DFT results

## polar orthorhombic (Pca21) ZrO2 with Ti on 18.8% of the cation sites, stress-free, one quasi-random Zr26Ti6O64 cell, uniform polarization reversal through the tetragonal structure
r²SCAN+rVV10 results
remark: this method missed its lab check; real films switch at far lower fields
intrinsic coercive field from the path's steepest slope (forward): 8.2 MV/cm
intrinsic coercive field from the path's steepest slope (backward): 7.6 MV/cm

## C dangling bond with three Si back bonds near the interface of SiO₂ on 4H-SiC{0001} polar faces, 0.8 Å into the 4H-SiC from interface 2, the C face, (000-1), of 4H-SiC against SiO2, total charge 0, reaction: C-H + H2O → C-OH + H2
r²SCAN+rVV10 results
remark: one path at one site in one model; not checked against measurements
energy of the initial state relative to the neutral passivated site alone and H2O in the gas: 0.73 eV
energy of the transition state relative to the neutral passivated site alone and H2O in the gas: 4.79 eV
energy of the final state relative to the neutral passivated site alone and H2O in the gas: 2.99 eV

## TaN (P-6m2), H migration by the interstitial mechanism, no tunneling, in the fastest direction, along [001]
r²SCAN + harmonic transition-state theory results
remark: not checked against measurements
log10 of the diffusivity in m²/s (100 °C): -28.4
log10 of the diffusivity in m²/s (400 °C): -18.1
log10 of the diffusivity in m²/s (800 °C): -13.3
activation energy of diffusion (Arrhenius slope at 400 °C): 1.73 eV
log10 of the diffusion prefactor D0 in m²/s (400 °C): -5.2

## atomic O adlayer on Si-terminated Mo₃Si(110), periodic surface cell of 1.35 square nanometres
optB88-vdW//rev-vdW-DF2 results
remark: not checked against measurements; the surface itself rearranges; lies above a mixture of thinner and denser layers in rev-vdW-DF2
mean formation energy per adsorbate (17.7 per nm², against O2(g)): -3.08 eV

## amorphous Si3N4 with 4.3 NH2 and 4.3 NH per nm², reaction N-H* + MoCl5 → N-MoCl4* + HCl at a full inhibitor layer of 1,2,4-triazole (bound by triazole + NH2* → C2H2N3* + NH3; 3.4 per nm²), less one molecule per cell,, 1.16 nm² cell
optB88-vdW//r²SCAN+rVV10 results
remark: not checked against measurements; an unconfirmed saddle; its edge-sharing tetrahedra may be unusually reactive; one patch of a glass that a learned potential made; the slab has a lower form
transition-state energy (relative to the separated reactants): -0.19 eV
activation barrier (from the adsorbed state): 1.47 eV
shift of the transition-state energy by the inhibitor (inhibited less uninhibited surface, each at its best site): 0.83 eV

## the gas-phase ion-pair formation e⁻ + IrOBr3 → IrBr3⁺ + O⁻ + e⁻
ωB97M-V//ωB97X-D3(BJ) results
remark: not checked against measurements; a ground state's spin is unsure
thermochemical threshold energy at 0 K: 11.61 eV

## adlayer of Cp on Ru(101̄5), periodic surface cell of 1.35 square nanometres
optB88-vdW//rev-vdW-DF2 results
remark: not checked against measurements; a forced packing, past saturation
mean formation energy per adsorbate (5.2 per nm², against CH4(g) and H2(g)): 5.07 eV

## c-Si, (Bi_Si–V_Si) defect complex, total magnetization (μB): 2 for q = +1, 1 for q = 0
r2SCAN results
remark: the spin is unsure; may be a broken-symmetry spin state; such values missed their lab check
relaxation energy (charge +1, from the geometry of charge 0): 0.03 eV
Huang Rhys factor (charge +1, from the geometry of charge 0): 2.5
effective phonon energy (charge +1, along the +1/0 configuration coordinate): 10 meV
relaxation energy (charge 0, from the geometry of charge +1): 0.02 eV
Huang Rhys factor (charge 0, from the geometry of charge +1): 2.3
effective phonon energy (charge 0, along the +1/0 configuration coordinate): 10 meV